First-principles data

amorphous In-Ga-O with In:Ga = 1:5, Ga atom (bonded to 5 O at 1.84 to 2.10 Å), defect-free, quenched sample 6
functional: r2SCAN
remark: such values missed their lab check; a learned potential made the glass
C_Q (e²qQ/h) of ⁷¹Ga: -14.4 MHz
quadrupolar asymmetry parameter η$_{Q}$: 0.74

amorphous Ga-Zn-O with Ga:Zn = 5:1, Ga atom (bonded to 4 O; to 5 O without the defect; 3.77 Å from the defect) at an O vacancy (charge 0; the missing O was bonded to 3 Ga; nearest metals Ga at 1.5 Å, Ga at 1.8 Å, Ga at 2.4 Å, Zn at 3.2 Å and Ga at 3.5 Å)
functional: r2SCAN
remark: such values missed their lab check; a learned potential made the glass
C_Q (e²qQ/h) of ⁷¹Ga: 23.1 MHz
quadrupolar asymmetry parameter η$_{Q}$: 0.72